With rev-vdW-DF2, we obtain for solid Ba(C11H21N2)2 (C11H21N2 has SMILES CC(=CC(C)=NC(C)C)[N-]C(C)C) (molecular crystal, C2/c symmetry, primitive-cell Z = 2, hypothetical structure with the Sr analogue as template) a frequency of the lowest optical mode at the Γ point of 16 cm-1.